According to DD-RSH-CAM, substitutional W on the Y site in rhombohedral yttrium oxide fluoride in R-3m has an emission width at 300 K (hole capture at charge +1) of 0.83 eV.